Computed values

Crystal & System & Theory & Remark & Al 2p3/2 binding energy shift relative to the substrate peak [eV] \\
\hline
clean α-Al₂O₃(0001) surface & surface Al atom (bonded to 3 O, and to O of the adsorbate; 0.3 Å above the adsorbate-free surface's top heavy atom; one of 3 alike) beside intact adsorbed Ti(OMe)4, θ = 0.73 nm⁻² & HSE06 ΔSCF on r2SCAN+rVV10 geometries & its lab check passed, but had no case like this & -0.07 \\